| compound | symmetry | case | theory | remark | result | lab value |
|---|---|---|---|---|---|---|
| LuVO4 | P21 | on the lattice of LuNbO4 | PW91 | doubtful | hole mass (harmonic mean over directions) 2.081 m_e | - |
| V$_4$SrCs$_2$O$_{12}$ | P4/mmm, tetragonal | -1.5% [001] uniaxial strain | AM05 | - | hole mass (harmonic mean over directions) 2.502 m_e | - |
| TeTiO$_4$ | Cmmm, orthorhombic | - | LDA+U | - | hole mass (harmonic mean over directions) 2.050 m_e | - |
| Y2ScInN4 | R3m | -4.5% biaxial strain in the (0001) plane | r2SCAN | - | hole mass (harmonic mean over directions) 0.431 m_e; energy relative to the unstrained cell 76.42 meV/atom; mean in-plane stress, positive in tension -21.61 GPa | - |
| Sn$_5$MgO$_6$ | P4mm, tetragonal | biaxially strained by -0.8% in the (001) plane | PBE+D3(BJ) | - | hole mass (harmonic mean over directions) 1.161 m_e; energy relative to the unstrained cell 1.320 meV/atom; mean in-plane stress, positive in tension -1.388 GPa | - |
| baddeleyite-type TiO$_2$ | - | biaxially strained by -1.5% in the (010) plane, cell otherwise fixed | PBEsol | doubtful | hole mass (harmonic mean over directions) 1.321 m_e | unstrained TiO2 (anatase, I41/amd): hole mass = 0.8 m_e |
| MgCdGeSiO6 | R3 | +3% biaxial strain in the (0001) plane | r2SCAN | - | hole mass (harmonic mean over directions) 2.154 m_e; energy relative to the unstrained cell 25.43 meV/atom; mean in-plane stress, positive in tension 13.35 GPa | - |
| CuH$_2$AsO$_4$ | Pna2$_1$, orthorhombic | -1.5% [010] uniaxial strain | PBE | doubtful: the gap is so narrow that the bands may be inverted | hole mass (harmonic mean over directions) 4.441 m_e | - |
| ZnMg$_2$O$_3$ | P3m1, trigonal | - | mBJ | - | hole mass (harmonic mean over directions) 1.432 m_e | - |
| B$_2$NP | P$\bar{6}$m2, hexagonal | pressure: 3 GPa | r²SCAN+D3(BJ) | - | hole mass (harmonic mean over directions) 0.109 m_e | - |
| InAlGaN$_3$ | P3m1, trigonal | - | PBE+SOC | - | hole mass (harmonic mean over directions) 0.711 m_e | - |
| V$_4$BiLiO$_{12}$ | P$\bar{1}$, triclinic | pressure: 5 GPa | r2SCAN | - | hole mass (harmonic mean over directions) 0.894 m_e | - |